DFT results

low-density a-InGaZnO4 model with ρ = 5.53 g·cm⁻³, Zn atom (bonded to 4 O; 3.25 Å from the defect) at interstitial H (charge -1; as H on metal; nearest metals Zn at 1.6 Å, In at 2.0 Å, Zn at 3.2 Å, Zn at 3.3 Å and In at 3.7 Å)
functional: r²SCAN
remark: not checked against measurements; a learned potential made the glass; usually not the lowest form at this charge; without the cell's charged background, about 0.2 eV higher per unit of positive charge; with the core hole its sign may differ
initial-state chemical shift of the Zn 1s binding energy from its mean in the defect-free film: 0.01 eV
initial-state Zn 1s core-level shift (CLS) from the same atom's binding energy in the pristine structure: 0.01 eV